Simulation summary

β-Si3N4(0001) covered with NH2 (6.0 nm⁻²) and NH (6.0 nm⁻²), band of the torsion of CH3 bonded to C (mixed with the rock of CH3 bonded to C; skeletal bend at Ru bonded to six C and N; one mode per cell) at the reacting site after the step Ru(dmbd)(CO)3 → Ru(dmbd)(CO)2* + CO (dmbd = 2,3-dimethylbutadiene), 1.5 nm² cell
functional: r²SCAN+rVV10
remark: such values missed their lab check in r2SCAN+rVV10; the product may have lower forms
harmonic wavenumber: 326 cm-1
harmonic wavenumber ν̃ of the deuterated analogue (D instead of H): 279 cm-1

hydroxylated α-cristobalite SiO2(101) (single silanols, 4.9 OH/nm²), band of the rock of CH3 bonded to Al (the lower in wavenumber of 2 such; 2 modes per cell) at the reacting site after the step Hf-O-H* + AlMe3 → Hf-O-AlMe2* + CH4 (earlier: HfCl4 binds at O-H and loses Cl as HCl, then H2O replaces the grafted group's Cl with OH, releasing HCl (three times)), 1.6 nm² cell
functional: rev-vdW-DF2
remark: such values missed their lab check in r2SCAN+rVV10; the product may have lower forms
intensity-weighted centroid of the harmonic frequencies: 594 cm-1